Q: What does DD-PBE0 give for O-vacancy defect in an a-Ga-Zn-O film composition of Ga:Zn = 1:5 (atomic) (model 2 (150 atoms/cell), Fermi level at EC, reservoir ½O2) (remark: a learned potential made the glass; not checked against measurements)?
A: The lowest formation energy plus long-range migration barrier (charge +2) is 5.44 eV.

Task: estimate the rev-vdW-DF2 result for Mo(110) with adsorbed CO.
Answer: zero-point energy change on adsorption 0.04 eV, net Bader charge on the adsorbate -0.95 e, work function change on adsorption (one adsorbate per 1.12 nm²) 0.19 eV and highest harmonic wavenumber of the adsorbate 1469 cm-1

Q: What does transition-state theory on r2SCAN+rVV10 give for the reaction RuO4 → RuO3* + O* at a full inhibitor layer of isopropanol (bound by iPrOH → C3H7O* + ½ H2; 5.0 per nm²), less one molecule per cell, on clean TiN(100) (cell footprint 1.78 nm², gas pressure set to 10 Pa) (remark: not checked against measurements; from a constrained structure, not a true saddle; its electronic state is in doubt; with estimated vibrations)?
A: The log10 of the reaction probability per collision (250 °C) is 0.0.

Task: estimate the PBEsol result for Er:ZrO2 in the antipolar Pbca phase, 18.8 cation% Er, with compensating V_O on 4.69% of O sites (zero stress, one Zr26Er6O61 special quasirandom structure (SQS)) (remark: not checked against measurements; the antipolar phase is strongly distorted; a more distorted form of the stress-free antipolar phase is lower).
Answer: shortest edge of the pseudocubic cell 5.086 Å, middle edge of the pseudocubic cell 5.143 Å and longest edge of the pseudocubic cell 5.237 Å

Task: estimate the binary-encounter-Bethe (BEB) theory on Hartree-Fock orbitals with an ωB97M-V threshold result for gaseous HfCl4(OMe2) (name: tetrachloro(dimethyl ether)hafnium) (remark: not checked against measurements; Hartree-Fock's electronic state may differ from DFT's).
Answer: total electron-impact ionization cross section at 100 eV 21.7 Å², total electron-impact ionization cross section at 200 eV 17.2 Å², total electron-impact ionization cross section at 500 eV 10.1 Å² and total electron-impact ionization cross section at 1000 eV 6.11 Å²

Q: What does PBE0-D3(BJ)//ωB97X-D3(BJ) give for the gas-phase dissociative ionization e⁻ + Si(O)HMe → SiHMe⁺ + O + 2 e⁻ (remark: not checked against measurements)?
A: The thermochemical threshold energy at 0 K is 14.51 eV.

Q: What does binary-encounter-Bethe (BEB) theory on Hartree-Fock orbitals with an ωB97M-V threshold give for gaseous B(CF3)Cl2 (name: dichloro(trifluoromethyl)borane) (remark: not checked against measurements)?
A: The peak total electron-impact ionization cross section is 10.9 Å² and the electron energy at the peak of the ionization cross section is 93 eV.

Q: What does harmonic transition-state theory on optB88-vdW//rev-vdW-DF2 give for the dissociation step Zn(C2H5)(a) → Zn(a) + C2H5(a) on cobalt (0001) (remark: the same calculation in rev-vdW-DF2 missed its lab check on barriers)?
A: The log10 of the forward rate constant in s⁻¹ (200 °C) is 3.6, the log10 of the forward rate constant in s⁻¹ (300 °C) is 5.0, the log10 of the forward rate constant in s⁻¹ (400 °C) is 6.0 and the log10 of the backward rate constant in s⁻¹ (300 °C, per site at unit coverages) is 6.2.